First-principles data

GGA-PBEsol gives Ta2AlC (space group R3m) an average volume per atom of 14.1 A^3/atom.